First-principles data

When S on Sb's site in Al2SbAs (P-4m2) (an ordered alloy) is calculated with HSE, the distance between S and its nearest neighbor Al in the +1 charge state is 2.49 Å and the sulfur displacement from the lattice site in the +1 charge state is 0.01 Å.